First-principles data

Formula	System	Theory	Remark	Adsorption energy (negative if bound) [eV]
RuCpEt(CO)2 adsorbed on α-cristobalite SiO2(101) with 4.9 single silanols per nm²	coverage 0.61 per nm², intact	rev-vdW-DF2//r2SCAN+rVV10	the same calculation in r2SCAN+rVV10 missed its lab check	-0.68
MeOH adsorbed on Si(110), with one H on each top Si atom	coverage 0.80 per nm², intact	RPBE-D3//r2SCAN+rVV10	not checked against measurements	-0.20